First-principles data

hexagonal-diamond Ge [P6₃/mmc], -2.4% biaxial strain in the (10-10) plane by GFN1-xTB (tight binding) -> lowest optical phonon frequency at Γ (imaginary shown as negative) 44.90 cm^-1
KHgSb [P6₃/mmc] by SevenNet-l3i5+D3(BJ) (machine-learned potential) (remark: doubtful: it relaxed to a cell whose proportions differ from the given one's by over 8%) -> lowest optical phonon frequency at Γ (imaginary shown as negative) 15.78 cm^-1
TiMoGe₂Si₂ [C2] by PET-OMAD-S (machine-learned potential) -> lowest optical phonon frequency at Γ (imaginary shown as negative) 137.7 cm^-1
YSc₂AlN₄ [I4/mmm] by PBEsol -> lowest optical phonon frequency at Γ (imaginary shown as negative) -222.5 cm^-1
AuIn₂ [Fm3̄m] by r²SCAN -> lowest optical phonon frequency at Γ (imaginary shown as negative) 116.2 cm^-1
Li₆ZnS₄ [P6₃mc] by PET-OMAD-S (machine-learned potential) -> lowest optical phonon frequency at Γ (imaginary shown as negative) 80.02 cm^-1
InH3O3 [P63/m] by PBEsol -> lowest optical phonon frequency at Γ (imaginary shown as negative) -40.15 cm^-1, orientationally averaged electronic relative permittivity ε_r,∞ 3.255, mean long-wavelength refractive index 1.804, refractive index difference n_e − n_o 0.188; vs lab value: InH3O3 (dzhalindite, Im-3): refractive index 1.725
Mg₃Na₂P₂S [P4/mmm], -0.8% biaxial strain in the (001) plane by PBEsol -> lowest optical phonon frequency at Γ (imaginary shown as negative) 91.16 cm^-1
Zr3HfO8 [P-43m] by PBEsol (remark: doubtful) -> lowest optical phonon frequency at Γ (imaginary shown as negative) -40.10 cm^-1
cubic BaZrO₃, -1.5% biaxial strain in the (001) plane by PBE -> lowest optical phonon frequency at Γ (imaginary shown as negative) 87.00 cm^-1, orientationally averaged electronic relative permittivity ε_r,∞ 4.871; vs lab value: unstrained BaZrO3 (Pm-3m): electronic permittivity 4
A15 V₃Si by PET-MAD-S 1.6 (machine-learned potential) -> lowest optical phonon frequency at Γ (imaginary shown as negative) 173.3 cm^-1
PtCu2Al3 [P4/mmm] by MACE-MPA-0 (machine-learned potential) -> lowest optical phonon frequency at Γ (imaginary shown as negative) 81.40 cm^-1
GaAlP2 [R3m], on the lattice of GaAlAs2 by PBEsol -> lowest optical phonon frequency at Γ (imaginary shown as negative) 73.59 cm^-1
Cs₂InYBr₆ [Fm3̄m] by r2SCAN+SOC -> lowest optical phonon frequency at Γ (imaginary shown as negative) -29.29 cm^-1
InGaAl₂N₄ [P3m1] by PBEsol -> lowest optical phonon frequency at Γ (imaginary shown as negative) 83.15 cm^-1
ZrSnS₂Se₂ [Pm] by LDA -> lowest optical phonon frequency at Γ (imaginary shown as negative) 58.50 cm^-1